orthorhombic Nb₅B₆(010) surface in Cmmm
functional: DFT-r2SCAN
γ_surf: 3.4 J m⁻²

orthorhombic CaW₃O₉(001) surface in Cmcm
functional: DFT-r2SCAN
γ_surf: 1.1 J m⁻²

orthorhombic Li₂Nd₃In₄(140) surface in Amm2
functional: DFT-r2SCAN
γ_surf: 1.0 J m⁻²

tetragonal Ba₃In₂O₆(101) surface in I4/mmm
functional: DFT-r2SCAN
γ_surf: 0.8 J m⁻²